When the gas-phase reaction [Ga(NEt2)]2 → 2 Ga(NEt2) is calculated with a collision-limit estimate on CCSD(T)//PBE0-D3(BJ) (remark: not checked against measurements), the log10(k∞,max/s⁻¹) at 200 °C is 9.6, the log10(k∞,max/s⁻¹) at 300 °C is 11.3 and the log10(k∞,max/s⁻¹) at 400 °C is 12.4.
We ran binary-encounter-Bethe (BEB) theory on Hartree-Fock orbitals with an ωB97M-V threshold on gaseous Al(AsH3) (name: (arsine)aluminium) (remark: not checked against measurements) and found that its total electron ionization cross section at 8 eV is 1.71 Å², its total electron ionization cross section at 10 eV is 3.14 Å², its total electron ionization cross section at 12 eV is 4.39 Å², its total electron ionization cross section at 15 eV is 5.97 Å², its total electron ionization cross section at 20 eV is 8.28 Å² and its total electron ionization cross section at 30 eV is 10.4 Å².
When gaseous SbH2(OEt) (name: ethoxodihydridoantimony) is calculated with binary-encounter-Bethe (BEB) theory on Hartree-Fock orbitals with an ωB97M-V threshold (remark: not checked against measurements), the maximum of the total ionization cross section σ_ion(E) for electron collisions is 11.8 Å² and the electron energy at the ionization cross section maximum is 72 eV.
We ran r²SCAN on F on O's site next to interstitial H in monoclinic ZrO2 (P21/c) (charge 0, at a 3-fold site of O, C1 symmetry) and found that its mean H–Zr distance over 2 neighbors of the defect H atom in a 72-site cell with one k-point is 2.048 Å, its length of the F–H bond at the defect center in a supercell of 72 lattice sites with single-k-point sampling is 2.158 Å and its net μ_spin is 0 Bohr magnetons.
When an O vacancy near the interface of Al2O3 on Al0.25Ga0.75N(0001) (3.2 Å into the amorphous Al2O3 from interface 2, the N face, (000-1), of Al0.25Ga0.75N against Al2O3, at a site bonded to 3 Al) is calculated with TASK (remark: one site in one model; includes a wider rearrangement of the stack; not converged with the cell's size; a lower structure may be missing; the same calculation in HSE06 missed its lab check), the +2/+1 CTL relative to the Al0.25Ga0.75N VBM is 2.31 eV.
We ran B2GP-PLYP-D3(BJ)//ωB97X-D3(BJ) on the gas-phase dissociative electron attachment e⁻ + AlMe2(tBu) → AlMe2 + tBu⁻ (remark: not checked against measurements) and found that its 0 K thermochemical threshold energy is 3.05 eV.
We ran HSE06 on r²SCAN+rVV10 geometries on a slab model of the orthorhombic Pca21 HfO2 (111) surface (free-standing, 2 cation layers) (polar axis c, bare) (remark: this method missed its lab check; the k-mesh can miss a band edge) and found that its bulk-referenced ionization potential of the positively polarized surface is 7.61 eV and its ionization energy from the bulk VBM at the negative polar surface is 8.49 eV.
When the point defect Sr_Al in wurtzite AlN (in the growth that favours it most, with chemical potentials relative to the elements of -0.75 eV for Sr and -2.23 eV for Al) is calculated with r²SCAN with HSE06 band edges (remark: not converged with the cell's size; not checked against measurements), the defect formation energy of the -1 charge state for EF at the valence band edge is 6.14 eV and the formation energy for EF in the middle of the band gap is 3.34 eV.
When Y in place of Hf paired with a vacancy of O at the 180° domain wall on (100) in polar orthorhombic (Pca21) HfO2 (with the tetragonal pattern kept and the polar layers in register, charge +1, defect at (0, 0, 0) and (0.25, -0.25, 0.25) of the non-polar parent's cell, 3-fold O site, one defect per 51 Å² of wall, wall moving with oxygen staying in its cation tetrahedron) is calculated with LDA on r²SCAN+rVV10 geometries (remark: not checked against measurements; the defect changes its form as the wall passes; a layer can be half reversed, so the wall's places are only nominal; the wall slides freely from some places; the fixed cell favours places midway through a step; depends on the cell's width; uncorrected for its images' field, which can attract the wall), the overall energy barrier for the domain wall to pass the defect, easier direction is 0.803 eV and the largest overall uphill energy for the domain wall to get past the defect, harder of the two directions is 0.964 eV.
When the reaction Zn-O + H2O → Zn-OH + H-O of one molecule with one Zn-O bond in amorphous InGaZnO4 (at one 1.89 Å bond picked as typical, with the attacked Zn bonded to 4 O, and the leaving O to 2 Ga and 1 Zn at angles of 114° and 128° to the bond) is calculated with rev-vdW-DF2 on r²SCAN+rVV10 geometries (remark: not checked against measurements; a learned potential made the glass; other bonds change too; the search is unsure in glasses with a metal), the pre-reactive complex energy relative to the separated reactants (free molecule and empty glass) is 0.27 eV.
We ran PBEsol ΔSCF on r²SCAN+rVV10 geometries on a C atom (in C2H5; bonded to 3 H and C) of reacted AlEt3 (split into C4H10Al (on Ir and O) and C2H5 (on O)) on Ir(111), with a quarter layer of O in fcc hollows (2×2) (coverage 0.98 per nm²) (remark: not checked against measurements; other products may be lower) and found that its core-level C 1s binding-energy shift (relative to C bonded to 3 H and C in gaseous AlEt3, after adding the adsorbate-free surface's work function) is -0.58 eV.
When amorphous In-Si-O (In:Si = 14:1) is calculated with TASK (remark: a learned potential made the glass; not checked against measurements), the average effective mass of electrons is 0.252 m_0.